Q: What does r2SCAN meta-GGA give for Au2Cl3IK2 (Cm, monoclinic) (remark: doubtful: the cell and its end members may not have kept one structure)?
A: The energy of mixing from KAuCl2 and KAuI2 in the R-3m structure is -8.522 meV/atom.